* monoclinic MgZnBe2Te4 (Pc, No. 7), carriers: holes: HSE06 with spin-orbit coupling where it matters, at 300 K density of states effective mass of holes calculated with the HSE06 hybrid functional 0.49 m0